DFT results

compound, case, method, remark, stable charge state across the a-InGaZnO4 band gap [e]
O vacancy in the vicinity of the a-InGaZnO4/a-SiO2 interface, "4.3 Å into the amorphous InGaZnO4 from interface 2, at a site bonded to 4 Zn", r2SCAN meta-GGA, one site in one model; shallow levels aren't counted; a nearby site is lower; a lower state of another sort isn't counted; a lower structure may be missing, 2
O vacancy in the vicinity of the a-InGaZnO4/a-Al2O3 interface, "4.3 Å into the amorphous Al2O3 from interface 1, at a site bonded to 4 Al", HSE06 hybrid DFT, one site in one model; shallow levels aren't counted; includes a wider rearrangement of the stack; a lower structure may be missing, 2
Ga-site Sn with added H close to the a-HfO2/a-InGaZnO4 interface, 2.9 Å into the amorphous InGaZnO4 from interface 1, HISS, one site in one model; shallow levels aren't counted, 2